{"compound": "Cu5Sn intermetallic", "space_group": "No. 155", "method": "DFT-PBE", "net magnetic moment μ [μ_B/atom]": 0.0}